Simulation summary

- rhombohedral RhBiO3 in R-3: HSE06+D3 volume 14.0 Å³ per atom
- rhombohedral Cr3Fe2O12 in R-3: r2SCAN+U+rVV10 volume 14.5 Å³ per atom
- tetragonal GdPb14CsS16 in P4/mmm: r2SCAN+rVV10 volume 26.7 Å³ per atom
- hexagonal Ta8Si3B12 in P-62m: r²SCAN volume 11.1 Å³ per atom